{"compound": "uncoated NiAl(110) substrate", "system": "ordered monolayer of the carboxylic acid C7H5F9O2 (R-COOH → RCOO* + ½ H2, R = 1H,1H,2H,2H-perfluorohexyl), molecules packed at 2.47 per nm², 2 to a cell", "method": "rev-vdW-DF2", "number of gauche bonds in the tails [per cell]": 0, "mean number of bonds to the surface [per molecule]": 2, "mean bond length from the molecule's O to the surface's Al [Å]": 1.90}
{"compound": "bare rutile SnO2(110)", "system": "ordered monolayer of the thiol C6H5F9S (R-SH → RS* + H*, R = 1H,1H,2H,2H-perfluorohexyl, H* on a surface anion), molecules packed at 1.86 per nm², 2 to a cell", "method": "rev-vdW-DF2", "remark": "sensitive to the slab's thickness", "number of gauche bonds in the tails [per cell]": 0, "mean number of bonds to the surface [per molecule]": 1, "mean bond length from the molecule's S to the surface's Sn [Å]": 2.50}